formula & system & theory & remark & result \\
\hline
the aqueous reaction CH3C(O)OOH + SiH3(GeH3) → CH3COOH + SiH2(OH)(GeH3) & undissociated molecules at 1 mol/L in pure water, no explicit solvent & LC-ωPBE-D3(BJ)/SMD//B3LYP-D4 & checked against only a few measurements & reaction free energy at 25 °C -412.1 kJ mol⁻¹ \\
the aqueous reaction H2O + B(OH)2(NHSiH3) → SiH3(NH2) + B(OH)3 & undissociated molecules at 1 mol/L in pure water, no explicit solvent & ωB97M-V/SMD//B3LYP-D4 & checked against only a few measurements & reaction free energy at 25 °C -26.4 kJ mol⁻¹; electronic energy change of the reaction -13.0 kJ mol⁻¹ \\
reaction H2O2 + GeF(OH)2(SiH3) → H2O + GeF(OH)2(OSiH3) in aqueous solution & 1 M undissociated species in pure water, implicit solvent only & ωB97M-V/SMD//B3LYP-D4 & checked against only a few measurements & reaction free energy at 25 °C -431.0 kJ mol⁻¹; electronic energy change of the reaction -443.6 kJ mol⁻¹ \\
reaction HF + SnH3(GeH3) → GeH3F + SnH4 in aqueous solution & 1 M undissociated species in pure water, implicit solvent only & ωB97M-V/C-PCM//B3LYP-D4 & checked against only a few measurements & reaction free energy at 25 °C -10.6 kJ mol⁻¹ \\
reaction CH3C(O)OOH + GeH2(SiH3)2 → CH3COOH + GeH(OH)(SiH3)2 in aqueous solution & 1 M undissociated species in pure water, implicit solvent only & PBE0-D3(BJ)/SMD//B3LYP-D4 & checked against only a few measurements & reaction free energy at 25 °C -342.7 kJ mol⁻¹ \\
the aqueous reaction SiF3(N(SiH3)2) + H2O2 → SiF3(OOH) + SiH3(NHSiH3) & undissociated molecules at 1 mol/L in pure water, no explicit solvent & DLPNO-CCSD(T)/CBS//B3LYP-D4 plus ωB97M-V/SMD solvation & checked against only a few measurements & reaction free energy at 25 °C 0.7 kJ mol⁻¹ \\
the aqueous reaction H2O2 + SiH2(GeH3)2 → H2O + SiH2(GeH3)(OGeH3) & undissociated molecules at 1 mol/L in pure water, no explicit solvent & r²SCAN-D4/SMD//B3LYP-D4 & checked against only a few measurements & reaction free energy at 25 °C -407.6 kJ mol⁻¹ \\
reaction H2O + SiH3(GeH3) → GeH3(OH) + SiH4 in aqueous solution & 1 M undissociated species in pure water, implicit solvent only & r²SCAN-D4/SMD//B3LYP-D4 & checked against only a few measurements & reaction free energy at 25 °C -5.9 kJ mol⁻¹ \\
aqueous reaction H3PO4 + H8O12Si4 (SMILES O[Si]1(O)O[Si](O)(O)O[Si](O)(O)O[Si](O)(O)O1) → Si(OH)2(OP(O)(OH)2)(OSi(OH)2(OSi(OH)2(OSi(OH)3))) & 1 M undissociated species in pure water, implicit solvent only & r²SCAN-D4/SMD//B3LYP-D4 & checked against only a few measurements & reaction free energy at 25 °C -7.8 kJ mol⁻¹ \\
the aqueous reaction H9FN6Si4 (SMILES F[Si]12N[SiH]3N[SiH](N[SiH](N3)N1)N2) + H3PO4 → H12FN6O4PSi4 (SMILES N[SiH]1N[SiH]2N[SiH](N1)N[Si](F)(OP(=O)(O)O)N2) & undissociated molecules at 1 mol/L in pure water, no explicit solvent & DLPNO-CCSD(T)/CBS//B3LYP-D4 plus ωB97M-V/SMD solvation & checked against only a few measurements & reaction free energy at 25 °C -136.6 kJ mol⁻¹ \\
transformation of Ti(OH)2(OOH)(NHTi(OH)3) into Ti(OH)2(OOH)(OP(O)(OH)2) by aqueous H3PO4 with release of Ti(OH)3(NH2) & 1 M undissociated species in pure water, implicit solvent only & PBE0-D3(BJ)/SMD//B3LYP-D4 & checked against only a few measurements & reaction free energy at 25 °C -68.4 kJ mol⁻¹ \\
reaction CH3C(O)OOH + GeHF(SiH3)2 → CH3COOH + GeF(OH)(SiH3)2 in aqueous solution & 1 M undissociated species in pure water, implicit solvent only & DLPNO-CCSD(T)/CBS//B3LYP-D4 plus ωB97M-V/SMD solvation & checked against only a few measurements & reaction free energy at 25 °C -382.8 kJ mol⁻¹ \\
reaction in water with HF and Si(OH)3(OGa(OH)2(H2O)) as reactants and Si(OH)4 and GaF(OH)2(H2O) as products & 1 M undissociated species in pure water, implicit solvent only & r²SCAN-D4/SMD//B3LYP-D4 & checked against only a few measurements; the continuum hydrates HF too weakly & reaction free energy at 25 °C -30.7 kJ mol⁻¹ \\
reaction HCl + Ge(OH)3(NHGeH3) → GeH3(NH2) + GeCl(OH)3 in aqueous solution & 1 M undissociated species in pure water, implicit solvent only & r²SCAN-D4/SMD//B3LYP-D4 & checked against only a few measurements & reaction free energy at 25 °C -46.5 kJ mol⁻¹ \\
solution-phase reaction HCl + Ga(OH)2(OGaF2(H2O))(H2O) → GaF2Cl(H2O) + Ga(OH)3(H2O) (H2O solvent) & 1 M undissociated species in pure water, implicit solvent only & LC-ωPBE-D3(BJ)/SMD//B3LYP-D4 & checked against only a few measurements & reaction free energy at 25 °C -18.0 kJ mol⁻¹ \\
reaction in water with NH3 and Si(OH)3(OAl(OH)2(H2O)) as reactants and Si(OH)4 and Al(OH)2(NH2)(H2O) as products & 1 M undissociated species in pure water, implicit solvent only & DLPNO-CCSD(T)/CBS//B3LYP-D4 plus ωB97M-V/SMD solvation & checked against only a few measurements & reaction free energy at 25 °C -8.2 kJ mol⁻¹ \\
reaction H2O + SiF2(OH)(OSiH3) → SiH3(OH) + SiF2(OH)2 in aqueous solution & 1 M undissociated species in pure water, implicit solvent only & PBE0-D3(BJ)/SMD//B3LYP-D4 & checked against only a few measurements & reaction free energy at 25 °C 1.5 kJ mol⁻¹ \\
reaction HBr + In(OH)2(SbH2)(H2O) → InBr(OH)2(H2O) + SbH3 in aqueous solution & 1 M undissociated species in pure water, implicit solvent only & PBE0-D3(BJ)/SMD//B3LYP-D4 & checked against only a few measurements & reaction free energy at 25 °C -42.6 kJ mol⁻¹ \\
reaction H3PO4 + GeCl3(OGeH3) → P(O)(OH)2(OGeCl3) + GeH3(OH) in aqueous solution & 1 M undissociated species in pure water, implicit solvent only & DLPNO-CCSD(T)/CBS//B3LYP-D4 plus ωB97M-V/SMD solvation & checked against only a few measurements & reaction free energy at 25 °C 26.0 kJ mol⁻¹ \\
solution-phase reaction HCl + Al(OH)2(OAl(OH)2(H2O))(H2O) → AlCl(OH)2(H2O) + Al(OH)3(H2O) (H2O solvent) & 1 M undissociated species in pure water, implicit solvent only & r²SCAN-D4/SMD//B3LYP-D4 & checked against only a few measurements & reaction free energy at 25 °C 5.1 kJ mol⁻¹ \\
the aqueous reaction Cl2 + GeH2(GeH3)2 → HCl + GeHCl(GeH3)2 & undissociated molecules at 1 mol/L in pure water, no explicit solvent & LC-ωPBE-D3(BJ)/SMD//B3LYP-D4 & checked against only a few measurements & reaction free energy at 25 °C -266.7 kJ mol⁻¹ \\
aqueous reaction H3PO4 + Zn(OH)(OZn(OH)(H2O)2)(H2O)2 → Zn(OH)(OP(O)(OH)2)(H2O)2 + Zn(OH)2(H2O)2 & 1 M undissociated species in pure water, implicit solvent only & PBE0-D3(BJ)/SMD//B3LYP-D4 & checked against only a few measurements & reaction free energy at 25 °C -16.3 kJ mol⁻¹ \\
reaction Cl2 + GeH2(GeH3)2 → GeH2Cl(GeH3) + GeH3Cl in aqueous solution & 1 M undissociated species in pure water, implicit solvent only & ωB97M-V/SMD//B3LYP-D4 & checked against only a few measurements & reaction free energy at 25 °C -303.7 kJ mol⁻¹; electronic energy change of the reaction -302.8 kJ mol⁻¹ \\
reaction HF + Si(SiH3)(OSiH3)3 → SiF(SiH3)(OSiH3)2 + SiH3(OH) in aqueous solution & 1 M undissociated species in pure water, implicit solvent only & ωB97M-V/C-PCM//B3LYP-D4 & checked against only a few measurements & reaction free energy at 25 °C -24.5 kJ mol⁻¹ \\